At the r²SCAN+rVV10 level, BeZnGe2N4 (No. 7) shows a calculated band gap E_g of 3.06 eV.
According to HSE06+D3, SnIn2ZnP4 (No. 121) has a calculated direct band gap of 1.69 eV, a D_calc of 4.79 g cm⁻³ and a signed distance to the hull of all other phases (positive above) of 7 meV/atom.
According to Ziman's formula (on r²SCAN's electron-phonon coupling, with PBEsol's spin-orbit correction), FeTaP (No. 62) has a relative increase in electron-phonon resistivity with temperature at 300 K in r²SCAN (spin-orbit correction included, if any) of 0.402 % per K.
At the r²SCAN+U level, VMgO3 (No. 2) (temperature: 300, grain: 50) shows a 4-phonon to total scattering rate ratio τ_4ph⁻¹/τ_tot⁻¹ for heat-carrying modes (phonon BTE, r2SCAN+U, 300 K) of 4.4 %, a mean free path at which the normalized cumulative κ_ph reaches 0.5 at 300 K in r²SCAN+U BTE calculations of 38.4 nm and a normalised phonon thermal conductivity κ_ph/κ_ph,bulk at grain size d = 50 nm and T = 300 K (r2SCAN+U) of 55.7 %.
According to isotropic Eliashberg theory in r²SCAN, ZnY3S2 (No. 71) has a r2SCAN-based isotropic Migdal–Eliashberg critical temperature corrected for spin-orbit interaction where applicable of 0.0 K.
According to r2SCAN, AlNiTh (No. 189) has a shear modulus μ of 50 GPa and a Young's modulus of 130 GPa.
According to HSE06, Mo13O33 (C2) has a formation energy of -1.86 eV per atom.
According to r2SCAN, FeGa2Al6 (P-1) has a formation energy of 0.02 eV per atom.
At the r2SCAN level, an InHfPd2(111) slab (No. 225) shows a γ_surf of 1.60 J/m2.
According to the Boltzmann equation for a metal (on r²SCAN's electron-phonon coupling, with PBEsol's spin-orbit correction), Pb2Pd3Sb (No. 194) (spin-orbit: if heavy) has an electron-phonon resistivity ρ_e-ph at T = 300 K of 28.09 μΩ cm, a phonon-limited resistivity at 300 K along the most conductive direction (r2SCAN, with any spin-orbit correction) of 22.88 μΩ cm, a resistivity anisotropy ρ_max/ρ_min (r2SCAN, with any spin-orbit correction) of 2.25, an electronic mean free path ℓ at T = 300 K from r²SCAN, with any spin–orbit coupling correction included of 5.6 nm, a Drude relaxation time at 300 K (r2SCAN, with any spin-orbit correction) of 6.1 fs and a r2SCAN resistivity of a square wire of width 8 nm at 300 K, including any spin-orbit correction of 36.3 μΩ cm.
According to r2SCAN, In2RuLi (No. 225) has a Drude plasma frequency calculated with r2SCAN of 6.08 eV, a r2SCAN resistivity of a square wire of width 8 nm at 300 K of 25.4 μΩ cm, a phonon contribution to the resistivity at 77 K (Ziman formula, r2SCAN meta-GGA) of 2.20 μΩ cm, an electron momentum relaxation time at 300 K (Drude model) of 11.54 fs, a phonon-limited (1/ρ)(dρ/dT) at T = 300 K from r2SCAN of 0.352 % per K and a ρ_max/ρ_min over crystal directions in r2SCAN of 1.00.
At the HSE06 level, ZnCd4Te5 (No. 160) shows a HSE06 maximum zone-center phonon frequency without the non-analytical term correction of 183 cm-1, a maximum IR mode intensity calculated with HSE06 of 419 km/mol per formula unit, a volume-normalized sum of all IR mode intensities calculated with HSE06 of 3.84 km/mol per Å³, a HSE06 intensity of the strongest IR band as a share of the total IR intensity of 32 % and a HSE06 frequency of the most intense IR mode of 141 cm-1.
According to a constant relaxation time in r²SCAN with spin-orbit coupling, Ga2BaAs2 (No. 10) (temperature: 600) has an undoped Seebeck coefficient at 600 K of -34 uV/K.
According to r2SCAN, a Dy2PbO2(101) slab (No. 139) has a γ_surf of 0.93 J/m2.
At the r2SCAN level, SnCoY (No. 62) shows a saturation magnetisation μ_0M_s of 0.00 T, a modulus of the electron spin polarization P(E_F) of 0.00 % and an energy advantage of parallel spin alignment over the best alternative arrangement of -55 meV per magnetic atom.
At the TASK level, Zn4OS3 (No. 215) shows a calculated direct–fundamental bandgap difference (TASK) of 0.00 eV.
At the r2SCAN level, Rh2LaGe2 (No. 139) shows a D_calc of 8.71 g cm⁻³, a signed distance to the hull of all other phases (positive above) of -48 meV/atom, an energy of cohesion of 5.48 eV per atom and a DOS(E_F) of 0.49 per eV per atom.
At the r2SCAN level, GaV8 (No. 139) shows a site magnetic moment (max.) of 0.80 Bohr magnetons, a saturation magnetisation μ_0M_s of 0.00 T, a modulus of the electron spin polarization P(E_F) of 0.00 % and an energy advantage of parallel spin alignment over the best alternative arrangement of -11 meV per magnetic atom.
According to ensemble Monte Carlo (on r²SCAN's valleys corrected by HSE06), AlSiTe (No. 166) (remark: still rising where the simulation ends) has an electron v_d,max of 0.54 10⁷ cm/s.
According to vdW-DF3-opt2, Mg2Ga2SeS4 (P-3m1) has a calculated band gap E_g of 0.29 eV.
At the r2SCAN level, Ti6C5 (No. 164) (remark: the magnetic order is undecided) shows a net magnetic moment μ of 0.00 μB/atom.
According to r2SCAN, Zn2Mn6CN (No. 123) has an average volume per atom of 12.5 Å3/atom.
According to Boltzmann equation in r²SCAN+U, K4Fe(P3O9)2·4H2O (No. 2) (temperature: 100) (remark: without scattering by spins) has a Tr(κ_ph)/3 at 100 K from the phonon Boltzmann equation at the r2SCAN+U level of 1.50 W/(m K), a lowest directional κ_L at 100 K (r2SCAN+U, phonon BTE) of 1.16 W/(m K) and a lattice thermal conductivity anisotropy κ_max/κ_min at 100 K (r2SCAN+U, BTE) of 1.50.
According to r2SCAN, Ta2VC3 (P-3m1) has a shear modulus μ of 222 GPa and a Young's modulus of 533 GPa.
At the DD-r²SCANH with spin-orbit coupling level, Zr2Ba3O7 (No. 139) shows an excess of the smallest direct bandgap over the fundamental bandgap at the DD-r2SCANH level of 0.14 eV.
As measured, MoBi2O6 (Pca21) has a band gap of 2.7 eV (aurivillius) and a density of 8.28 g/cm³ (koechlinite, X-ray density). At the r²SCANh level, orthorhombic MoBi2O6 shows a calculated direct band gap of 3.21 eV, a calculated SOC-corrected band gap of 3.16 eV, a D_calc of 8.10 g cm⁻³ and a signed distance to the hull of all other phases (positive above) of -18 meV/atom.
At the HSE06 level, Sn5Te6 (No. 12) shows a calculated band gap E_g of 0.00 eV.
At the r2SCAN level, IrNi5 (No. 12) shows a net magnetic moment μ of 0.81 μB/atom.
At the phonons at Γ and the response to a field (r²SCAN+rVV10) level, Bi2CaSe4 (No. 166) (temperature: 900, bands: hse06, carriers: electrons, doping: 19) shows a static dielectric constant used in AMSET of 33.3 and an effective polar optical phonon energy ħω_po of 21 meV.
According to HSE06, ZrBa6O8 (No. 225) has a HSE06 maximum zone-center phonon frequency without the non-analytical term correction of 554 cm-1, a maximum IR mode intensity calculated with HSE06 of 4234 km/mol per formula unit, a volume-normalized sum of all IR mode intensities calculated with HSE06 of 37.09 km/mol per Å³ and a HSE06 intensity of the strongest IR band as a share of the total IR intensity of 37 %.
According to HSE06, CuInAl4S8 (F-43m) (temperature: 300) has a component of the lattice thermal conductivity tensor along c at 300 K (DFT-HSE06, BTE) of 6.73 W/(m K).
According to r2SCAN, ReZrGe (No. 189) has a λ_ep⟨(ħω)²⟩ with the r²SCAN functional of 131 meV², an Allen-Dynes logarithmic average frequency ω_ln calculated with the r2SCAN functional of 19.6 meV and a depairing critical current density in the clean limit of 0.00 MA/cm².